DFT results

NaO (Cmce) was studied in MACE-MPA-0 (machine-learned potential), where its formation enthalpy equals -1.19 eV atom⁻¹. Experiment gives NaO (P-62m) a formation enthalpy of -1.324 eV/atom (298 K).

A two-dimensional (2D) nanosheet of SnSbTe3 (P2_1/m) (1-layer-thick film) was studied in MACE-MPA-0 (machine-learned potential) (remark: doubtful: it includes the strain energy of another functional's geometry), where its formation enthalpy equals -0.18 eV atom⁻¹.

Zr5Rh4Cu (P4/mmm) was studied in PBEsol, where its formation enthalpy equals -0.63 eV atom⁻¹.

NiAu8 (I4/mmm) was studied in HSE06 (remark: doubtful: it includes the strain energy of another functional's geometry), where its formation enthalpy equals 0.06 eV atom⁻¹.